Calculated properties

We ran RPBE//rev-vdW-DF2 on H2 adsorbed on Ru(10-15) precovered with 2.4 acac per nm² (1.69 nm² cell, acac: acetylacetonate) (remark: the same calculation in rev-vdW-DF2 missed its lab check on clean surfaces; it may split as it lands) and found that its adsorbate binding energy (negative = attractive) is -0.09 eV.

We ran HSE06-D3//r2SCAN+rVV10 on acetic acid adsorbed on a free monolayer of MoSe2 (molecular adsorption, coverage 0.66 nm⁻²) (remark: not checked against measurements) and found that its electronic adsorption energy ΔE_ads, exothermic negative is -0.39 eV.

When Si2Cl6 adsorbed at the bare (0001) face of β-Si3N4 (molecular adsorption, coverage 0.67 nm⁻²) is calculated with HSE06-D3//r2SCAN+rVV10 (remark: not checked against measurements; partly dissociated, with a bond stretched by over 18%; the surface is metastable, as it has a lower form; at best metastable, as a reacted form is lower in r2SCAN+rVV10), the electronic adsorption energy ΔE_ads, exothermic negative is -4.45 eV.

When CH2CHNH2 surface species on a NiAl(100) slab with aluminum termination is calculated with optB88-vdW//rev-vdW-DF2 (remark: the same calculation in rev-vdW-DF2 missed its lab check), the adsorbate binding energy (negative = attractive) is -2.64 eV and the E_form (ref. CH4(g), NH3(g), H2(g)) is 0.12 eV.

When C2H6 adsorbed on the clean Cu(100) surface (molecular adsorption, coverage 0.99 nm⁻²) is calculated with r2SCAN+rVV10 (remark: this method missed its lab check), the electronic adsorption energy ΔE_ads, exothermic negative is -0.31 eV.

We ran RPBE-D3//r2SCAN+rVV10 on WCl5 adsorbed on the clean InP(110) surface (molecular adsorption, coverage 0.68 nm⁻²) (remark: the same calculation in r2SCAN+rVV10 missed its lab check) and found that its electronic adsorption energy ΔE_ads, exothermic negative is -1.76 eV.

We ran rev-vdW-DF2 on CH3 on the Al/Sc-terminated (111) facet of Al3Sc after preadsorption of 3.0 Cp rings per nm² (2.03 nm² of surface per periodic cell) (remark: this method missed its lab check on clean surfaces; the surface itself rearranges; may include a further rebuilding of the surface) and found that its adsorbate binding energy (negative = attractive) is -2.01 eV.

When EtOH adsorbed on GaN(0001), with three Cl for every four top Ga atoms (molecular adsorption, coverage 0.95 nm⁻²) is calculated with r2SCAN+rVV10 (remark: not checked against measurements; the slab has an unscreened polarization field; a bond of the surface opens), the electronic adsorption energy ΔE_ads, exothermic negative is -0.82 eV.

We ran RPBE-D3//r2SCAN+rVV10 on MoF6 adsorbed on fluorinated anatase TiO2(101), with 5.2 terminal F and 5.2 bridging F per nm² (coverage 0.86 per nm², intact) (remark: not checked against measurements) and found that its electronic adsorption energy ΔE_ads, exothermic negative is -0.29 eV.

We ran rev-vdW-DF2 on CH3 adsorbed on Si-terminated PtSi(011) (axes b < a < c) precovered with 15.8 Si per nm² (1.58 nm² cell) (remark: this method missed its lab check on clean surfaces; the surface itself rearranges; the layer rearranges into a lower form than its reference; the search may have missed a lower arrangement of the layer) and found that its adsorbate binding energy (negative = attractive) is -2.97 eV and its change in adsorbate binding energy from the clean surface (positive = weakened, negative = strengthened) is 0.05 eV.

When atomic Cl adsorbed on Si-terminated C54-TiSi2(111) precovered with 5.9 I per nm² (1.36 nm² cell) is calculated with r2SCAN+rVV10//rev-vdW-DF2 (remark: the same calculation in rev-vdW-DF2 missed its lab check on clean surfaces; the surface itself rearranges; the layer has a lower arrangement that the search missed), the adsorbate binding energy (negative = attractive) is -3.24 eV and the change in adsorbate binding energy from the clean surface (positive = weakened, negative = strengthened) is 0.08 eV.

We ran ωB97M-V//r2SCAN+rVV10 on atomic N adsorbed on bare Ge(111), with adatoms and rest atoms (2×2) (areal density of adsorbates: 0.60 nm⁻²) (remark: the same calculation in r2SCAN+rVV10 missed its lab check; a bond of the surface opens) and found that its electronic adsorption energy ΔE_ads, exothermic negative is -4.04 eV and its E(adsorbate/surface) − E(surface) − ½E(N2) is 0.96 eV.

When Mo(CO)6 adsorbed on the clean Al(111) surface (molecular adsorption, coverage 0.91 nm⁻²) is calculated with rev-vdW-DF2 (remark: the same calculation in r2SCAN+rVV10 missed its lab check; at best metastable, as a reacted form is lower in r2SCAN+rVV10), the electronic adsorption energy ΔE_ads, exothermic negative is -0.33 eV.

We ran rev-vdW-DF2//r2SCAN+rVV10 on RuO4/hydroxylated wz-ZnO(0001) with a bridging OH coverage of 5.6 nm⁻² (molecular adsorption, coverage 0.92 nm⁻²) (remark: not checked against measurements; the gap nearly closes, so it's sensitive to the cell and method; the slab has an unscreened polarization field; a bond of the surface opens) and found that its electronic adsorption energy ΔE_ads, exothermic negative is -0.84 eV.

We ran RPBE//rev-vdW-DF2 on Si2H6 adsorbed on Co/Si-terminated CoSi(100) precovered with 1.9 (EtCp) per nm² (1.56 nm² cell) (remark: the same calculation in rev-vdW-DF2 missed its lab check on clean surfaces; it may split as it lands) and found that its adsorbate binding energy (negative = attractive) is -1.16 eV.

When MoH2Cp2 adsorbed on Si-terminated tetragonal MoSi2(112) precovered with 4.8 CH3 per nm² (1.65 nm² of surface per periodic cell) is calculated with rev-vdW-DF2 (remark: this method missed its lab check on clean surfaces), the adsorbate binding energy (negative = attractive) is -0.44 eV.